Computed values

According to r2SCAN, LaPd (Cmcm) has a clean-limit λ<sub>L</sub> (r2SCAN, SOC-corrected where applicable) of 49 nm, a clean-limit coherence length (r2SCAN, with any SOC correction) of 1704 nm, a twice the first moment of the Eliashberg function α²F(ω) of 39.1 meV² and a logarithmic average phonon frequency ω<sub>log</sub> in r2SCAN, including any spin-orbit correction of 8.0 meV.